Simulation summary

* monoclinic SnInBa2 (P21/m): r2SCAN mean Ba Bader volume 33.8 Å^3, mean In Bader volume 45.8 Å^3, mean Sn Bader volume 50.3 Å^3